Compound & System & Functional & Remark & Result \\
\hline
VSi$_{2}$/Si(110) contact, with In segregated at the interface & - & r2SCAN with HSE06 band edges & this method failed its lab check & electron injection barrier 0.75 eV; hole injection barrier 0.36 eV \\
Pmmn Cu3Al(100) on I-42d SiO2(101) & - & r2SCAN+rVV10 with HSE06 band edges & this method failed a lab check: a barrier's change between two metals on one substrate & electron injection barrier 3.08 eV; hole injection barrier 4.75 eV \\
CuSe$_{2}$/ZnO(000-1) contact & - & r2SCAN with HSE06 band edges & this method failed its lab check & electron injection barrier 1.63 eV; hole injection barrier 0.86 eV \\
WRh$_{3}$/AlGaSb$_{2}$(001) contact & - & r2SCAN with HSE06 band edges & this method failed its lab check & electron injection barrier 0.63 eV; hole injection barrier 0.22 eV \\
Dy on GaP(001) & - & r2SCAN with HSE06 band edges & this method failed a lab check: a barrier's change between two contacts on one III–V crystal; this method failed a lab check: a barrier's change between two nitrides or other such compounds on Si or Ge; 4f levels left out & electron injection barrier 1.04 eV; hole injection barrier 1.19 eV \\
RhTe/SiGe(110) contact & - & r2SCAN with HSE06 band edges & this method failed its lab check & electron injection barrier 0.73 eV; hole injection barrier 0.31 eV \\
YSe(100) (Fm-3m) deposited on ZrOS(100) (P2$_{1}$3) & - & r2SCAN+rVV10 with HSE06 band edges & this method failed a lab check: a barrier's change between two metals on one substrate & electron injection barrier 0.54 eV; hole injection barrier 2.94 eV \\
Gd3Si5 on Si(001), with segregated Ga & - & r2SCAN with HSE06 band edges & this method failed its lab check; 4f levels left out & electron injection barrier 0.31 eV; hole injection barrier 0.81 eV \\
P4/mmm TiAl(001) on Ia-3 In2O3(110) & - & r2SCAN+rVV10 with HSE06 band edges & this method failed a lab check: a barrier's change between two metals on one substrate & electron injection barrier -0.53 eV; hole injection barrier 3.13 eV \\
LuSi/Si(110) contact & - & r2SCAN with HSE06 band edges & this method failed its lab check & electron injection barrier 0.34 eV; hole injection barrier 0.78 eV \\
TiSi(210) (Pnma) deposited on Al$_{2}$O$_{3}$(01-12) (R-3c) & - & r2SCAN+rVV10 with HSE06 band edges & this method failed a lab check: a barrier's change between two metals on one substrate & electron injection barrier 3.52 eV; hole injection barrier 4.67 eV \\
IrGe$_{4}$(10-10) (P3$_{1}$21) deposited on Y$_{3}$TaO$_{7}$(110) (C222$_{1}$) & - & r2SCAN+rVV10 with HSE06 band edges & this method failed a lab check: a barrier's change between two metals on one substrate & electron injection barrier 1.23 eV; hole injection barrier 3.83 eV \\
TiAl(101) on a lithium niobate-type LiTaO$_{3}$(11−20) substrate & - & r2SCAN+rVV10 with HSE06 band edges & - & electron injection barrier 1.04 eV \\
amorphous Si$_{0.8}$Sc$_{0.2}$O$_{1.9}$/GaN heterojunction & - & r2SCAN with hybrid band edges & a learned potential made the glass; this method failed a lab check: barrier for electrons & conduction band offset (Si$_{0.8}$Sc$_{0.2}$O$_{1.9}$ relative to GaN) 4.155 eV \\
Ir dopant on the interfacial Ni site of the NiSi(001)/Si(001) contact & 1.12×10¹⁴ atoms/cm² & HSE06 & an idealized interface; the same calculation in r2SCAN failed its lab check & barrier height for electrons (Φ$_{B}$,n) 0.91 eV; hole Schottky barrier height 0.24 eV \\
YIn on O-terminated diamond(001) & - & r2SCAN with HSE06 band edges & this method failed its lab check & electron injection barrier 4.58 eV; hole injection barrier 0.72 eV \\
P63/mcm Y5Si3(0001) on P63/mmc MoS2(0001) & - & r2SCAN+rVV10 with HSE06 band edges & this method failed a lab check: a barrier's change between two metals on one substrate & electron injection barrier 0.48 eV; hole injection barrier 0.97 eV \\
PdHg(110) (P4/mmm) deposited on NaInSe$_{2}$(10-14) (R-3m) & - & r2SCAN+rVV10 with HSE06 band edges & this method failed a lab check: a barrier's change between two metals on one substrate & electron injection barrier 0.22 eV; hole injection barrier 1.56 eV \\
1L-SnS$_{2}$ supported on Mg(0001) & - & r2SCAN+rVV10 with HSE06 band edges & the sheet didn't stay whole; this method failed a lab check: a barrier's change between two contacts, against spectra & electron injection barrier -0.516 eV; hole injection barrier 2.98 eV \\
YIr$_{2}$/Ge(110) contact & - & r2SCAN with HSE06 band edges & this method failed its lab check & electron injection barrier 0.42 eV; hole injection barrier 0.23 eV \\
V3Ge on GaSb(001) & - & r2SCAN with HSE06 band edges & this method failed its lab check & electron injection barrier 0.44 eV; hole injection barrier 0.10 eV \\
LaS/3C-SiC(110) contact & - & r2SCAN with HSE06 band edges & this method failed its lab check & electron injection barrier 0.58 eV; hole injection barrier 1.65 eV \\
amorphous Ba0.6Si0.4O1.4 on GaAs & - & r2SCAN with hybrid band edges & a learned potential made the glass; this method failed its lab check & conduction band offset (Ba$_{0.6}$Si$_{0.4}$O$_{1.4}$ relative to GaAs) 2.53 eV; valence band offset (GaAs relative to Ba$_{0.6}$Si$_{0.4}$O$_{1.4}$) 2.516 eV \\
MoSi$_{2}$(001) (I4/mmm) deposited on NaInSe$_{2}$(10-14) (R-3m) & - & r2SCAN+rVV10 with HSE06 band edges & this method failed a lab check: a barrier's change between two metals on one substrate & electron injection barrier 0.03 eV; hole injection barrier 1.75 eV \\